First-principles data

HSE06+D3(BJ) predicts that W2Mo3S4Se6 (Cm) has a hole mass (harmonic mean over directions) of 0.751 m_e.
PBE0 predicts that a neutral Sn antisite on the Si site (site 1 of 3) in ordered Sn0.0625Si0.4375Ge0.5 (#156) (32-atom simulation cell) has a theoretical widest gap near the Fermi level of 1.309 eV and a theoretical gap between filled and empty levels of 1.309 eV.
SevenNet-0 (machine-learned potential) gives NbV4W5 (#123) an energy of formation of -0.20 eV/atom.
HSE06 gives TaCrMo4 (P2/m) a theoretical band gap of 0.00 eV.